First-principles data

Q: What does the learned potential PET-OMATPES, at its own relaxed structure and not DFT's give for AlFe2 (#164)?
A: The mean atomic volume of the MLFF-optimized structure is 12.24 Å^3/atom, the formation energy from a machine learning potential at its own optimized geometries is -0.151 eV per atom and the energy relative to competing phases from a machine-learning potential at its own optimized geometries is 80 meV atom⁻¹.

Q: What does HSE06 give for Bi2CaO4 (#12)?
A: The calculated VBM–CBM gap is 2.87 eV.

Task: estimate the r2SCAN+rVV10 result for ordered AlGe0.5Si0.5Te3 (#8).
Answer: mass density 5.17 g/cc, E_compound − E_competing phases 0 meV atom⁻¹ and E_coh 3.45 eV per atom

Q: What does r2SCAN+U+rVV10 give for W2NiO7 (#13)?
A: The atomic volume is 11.1 Å^3/atom.

Task: estimate the r2SCAN result for MnFe3Al8 (P42/mnm).
Answer: mass density 4.74 g/cc, E_compound − E_competing phases 29 meV atom⁻¹, E_coh 4.06 eV per atom and total DOS at the Fermi energy 0.01 per eV per atom

Task: estimate the r2SCAN+U result for TiFe2BaO6 (#160).
Answer: calculated minimum direct band gap 0.30 eV

Q: What does r2SCAN+rVV10 give for NbInBiTe5 (#143) (remark: the magnetic order is undecided)?
A: The maximum on-site magnetic moment is 0.35 Bohr magnetons, the spontaneous magnetization is 0.02 T, the absolute DOS spin polarization at E_F is 8 % and the energy gain of the FM state over the most stable alternative spin configuration is 0.0 meV per magnetic atom.

Task: estimate the r2SCAN result for antifluorite Li2O.
Answer: mass density 2.08 g/cc, E_compound − E_competing phases -734 meV atom⁻¹ and E_coh 3.98 eV per atom
When it is measured, the density is 2013 kg/m³, or 2.013 g/cm³ (298 K) and the cohesive energy is 279.5 kcal/mol (antifluorite).

Q: What does HSE06 give for VAg2Cs4PS8 (#2)?
A: The atomic volume is 33.0 Å^3/atom.

Task: estimate the r2SCAN result for Ti5N4 (#87) (non-spin-polarized).
Answer: heat of formation -1.81 eV per atom

Q: What does r2SCAN give for Ti2RaSb2 (#139)?
A: The heat of formation is -0.74 eV per atom.

Q: What does r2SCAN+rVV10 give for NiAlAsSe (P3m1)?
A: The atomic volume is 19.0 Å^3/atom.

Task: estimate the a search for other structures (r2SCAN, from learned potentials' guesses) result for AgZr2B3 (#166).
Answer: energy above this phase of the most stable alternative polymorph from a structure search 248 meV atom⁻¹

Q: What does HSE06 give for Cu2MgSiTe3S (Cm)?
A: The calculated VBM–CBM gap is 1.72 eV.

Q: What does r2SCAN give for RhSc3Mn2Na4O10 (#156)?
A: The atomic volume is 11.6 Å^3/atom.

Task: estimate the r2SCAN+U result for V12La11O36 (#1).
Answer: magnetization M 0.00 Bohr magnetons per atom